Ti-doped α-Ga2O3 (R-3c) with 6.25% of the Ga sites substituted (2.6×10²¹ cm⁻³), periodic neutral dopants, r2SCAN lattice of the undoped material, dopant site symmetry 1, SOC not included / LAK on r2SCAN geometries (remark: not checked against measurements; another form is close in energy, and other methods may prefer it) / electron–dopant scattering potential (rms matrix element × cell volume) for states 0.86 Å⁻¹ apart and 1.91 eV from the band edge: 24 eV Å³
cubic SrTiO3 (Pm-3m) with Ta on 6.25% of the Ti sites (1.0×10²¹ cm⁻³), periodic array of neutral dopants, at the undoped r2SCAN lattice, no spin-orbit coupling / LAK on r2SCAN geometries (remark: not checked against measurements; forms that distort the whole host were lower) / electron–dopant scattering potential (rms matrix element × cell volume) for states 0.80 Å⁻¹ apart and 0.09 eV from the band edge: 4 eV Å³
ZnS in the cubic F-43m structure with 1.56% of the S atoms replaced by Br (4.0×10²⁰ cm⁻³), periodic dopants in charge state q = 0, undoped lattice parameters from r2SCAN, w/o SOC / LAK on r2SCAN geometries (remark: not checked against measurements) / electron–dopant scattering potential (rms matrix element × cell volume) for states 0.51 Å⁻¹ apart and 0.81 eV from the band edge: 83 eV Å³
Sc-doped InGaZnO4 (R3m, 6.25% of Ga sites, 7.7×10²⁰ cm⁻³), non-SOC calculation, crystal with distinct Ga and Zn layers, ordered array of charge-neutral dopants, undoped lattice constants from r2SCAN / r²SCAN (remark: not checked against measurements) / electron–dopant scattering potential (rms matrix element × cell volume) for states 0.60 Å⁻¹ apart and 1.09 eV from the band edge: 56 eV Å³
Ce-substituted In2O3 (Ia-3, 3.12% of In atoms replaced, dopant density 9.5×10²⁰ cm⁻³), periodic neutral impurity centers of point group 2, first coordination shell of 6 O, pristine r2SCAN lattice vectors, non-SOC calculation / r²SCAN (remark: not checked against measurements; another form is close in energy, and other methods may prefer it; dopant states pin the Fermi level, so the carrier count is an estimate) / electron–dopant scattering potential (rms matrix element × cell volume) for states 0.62 Å⁻¹ apart and 1.21 eV from the band edge: 51 eV Å³
S-substituted In2O3 (Ia-3, 2.08% of O atoms replaced, dopant density 9.5×10²⁰ cm⁻³), periodic dopants in charge state q = 0, undoped lattice parameters from r2SCAN, w/o SOC / r²SCAN (remark: not checked against measurements) / electron–dopant scattering potential (rms matrix element × cell volume) for states 0.62 Å⁻¹ apart and 1.21 eV from the band edge: 29 eV Å³
Mo_Zn-doped MgZnO2 (Pmc2_1, 3.12% of Zn sites, 6.6×10^20 cm^-3), ordered alloy, periodic array of neutral dopants, at the undoped r2SCAN lattice, site symmetry 1, no spin-orbit coupling / LAK on r2SCAN geometries (remark: not checked against measurements; another form is close in energy, and other methods may prefer it) / electron–dopant scattering potential (rms matrix element × cell volume) for states 0.56 Å⁻¹ apart and 0.78 eV from the band edge: 72 eV Å³
Cl_O-doped MgZnO2 (Pmc2_1, 1.56% of O sites, 6.6×10^20 cm^-3), ordered alloy, periodic array of neutral dopants, site beside 2 Mg and 2 Zn, at the undoped r2SCAN lattice, site symmetry m, no spin-orbit coupling / LAK on r2SCAN geometries (remark: not checked against measurements; another form is close in energy, and other methods may prefer it) / electron–dopant scattering potential (rms matrix element × cell volume) for states 0.56 Å⁻¹ apart and 0.78 eV from the band edge: 48 eV Å³
Nb_Ge-doped rutile-type GeO2 (P42/mnm) at 2.08% Ge-site occupancy (7.5×10^20 cm^-3), periodic dopants in charge state q = 0, undoped lattice parameters from r2SCAN, w/o SOC / TASK on r2SCAN geometries (remark: not checked against measurements) / electron–dopant scattering potential (rms matrix element × cell volume) for states 0.62 Å⁻¹ apart and 1.07 eV from the band edge: 35 eV Å³
cubic SrTiO3 (Pm-3m) with W on 6.25% of the Ti sites (1.0×10²¹ cm⁻³), periodic array of neutral dopants, at the undoped r2SCAN lattice, no spin-orbit coupling / r²SCAN (remark: not checked against measurements) / electron–dopant scattering potential (rms matrix element × cell volume) for states 0.80 Å⁻¹ apart and 0.09 eV from the band edge: 85 eV Å³
InGaZnO4 (R3m) with Mn on 11.1% of the In sites (1.4×10²¹ cm⁻³), crystal with Ga and Zn in separate layers, periodic array of neutral dopants, at the undoped r2SCAN lattice, no spin-orbit coupling / r²SCAN (remark: not checked against measurements) / electron–dopant scattering potential (rms matrix element × cell volume) for states 0.73 Å⁻¹ apart and 1.51 eV from the band edge: 28 eV Å³
2H-WSe2 (P63/mmc) with Te on 1% of the Se sites (3.2×10²⁰ cm⁻³), bulk layered crystal, periodic array of neutral dopants, at the undoped r2SCAN+rVV10 lattice, no spin-orbit coupling / r2SCAN on r2SCAN+rVV10 geometries (remark: not checked against measurements) / electron–dopant scattering potential (rms matrix element × cell volume) for states 0.76 Å⁻¹ apart and 0.01 eV from the band edge: 6 eV Å³